First-principles data

At the DFT (PBEsol) level, a (110)-oriented surface of HfTiO4 (hafnium titanium oxide) (space group Pmc21, #26) (10.7 Å film) shows a surface energy of 0.51 J/m2. At the DFT (PBE) level, the (11-20) surface of CdHgSeTe (space group P3m1) (6.8 Å film) shows a surface energy of 0.14 J/m2. At the r2SCAN+D3(BJ)-ATM level, a (111)-oriented surface of CdH2 (cadmium hydride) (space group Fm-3m, #225) (17.5 Å film) (remark: doubtful: the cells may differ in a second way, such as a distortion that only some of them made, so their differences needn't come from the stated change) shows a surface energy of -0.47 J/m2. According to DFT (PBEsol), a (001)-oriented surface of pyrite-type PdSe2 (9.4 Å film) has a surface energy of 0.35 J/m2. At the AM05 level, a (100)-oriented surface of FeTeS (space group Pmn21, #31) (5.4 Å film) (remark: doubtful) shows a surface energy of 1.07 J/m2. According to DFT (PBEsol), a (11-20)-oriented surface of Sn2PbSi (tin lead silicide) (space group R3m, #160) (4.5 Å film) has a surface energy of 0.54 J/m2. At the PET-OMAD-S (machine-learned potential) level, a (100)-oriented surface of LaCo2GeSi (space group I4mm, #107) (6.0 Å film) shows a surface energy of 1.65 J/m2. According to r2SCAN+SOC, a (010)-oriented surface of Ru2PSb (space group Pmn21, #31) (19.4 Å film) (remark: doubtful: it includes the strain energy of another functional's geometry) has a surface energy of 1.49 J/m2. According to AM05, the (010) surface of Hf3C2N (space group Immm) (9.1 Å film) (remark: doubtful: it includes the strain energy of another functional's geometry) has a surface energy of 1.85 J/m2. At the DFT (LDA) level, a (100)-oriented surface of beta-Ga2O3 (space group C2/m, #12) (12.1 Å film) (remark: doubtful: it includes the strain energy of another functional's geometry) shows a surface energy of 0.83 J/m2. At the DFT (LDA) level, the (100) surface of TlGaTe2 (space group I4/mcm) (4.2 Å film) (remark: doubtful: it includes the strain energy of another functional's geometry) shows a surface energy of 0.32 J/m2. According to r2SCAN+D4, a (001)-oriented surface of Ga2Al2SiO8 (space group C2/m, #12) (14.9 Å film) has a surface energy of 1.93 J/m2. According to WC, a (11-20)-oriented surface of HgMg3S3Se (space group P3m1, #156) (6.2 Å film) (remark: doubtful: it includes the strain energy of another functional's geometry) has a surface energy of 0.56 J/m2. According to DFT (PBEsol), a (100)-oriented surface of intermetallic CoPd (space group Pmmn, #59) (4.0 Å film) has a surface energy of 2.18 J/m2. According to PET-OMAD-S (machine-learned potential), a (100)-oriented surface of WTiO4 (tungsten titanium oxide) (space group Cmmm, #65) (10.0 Å film) has a surface energy of 1.33 J/m2. According to SCAN, a (110)-oriented surface of TiMoN (titanium molybdenum nitride) (space group I41md, #109) (7.4 Å film) (remark: doubtful: it includes the strain energy of another functional's geometry) has a surface energy of 2.91 J/m2.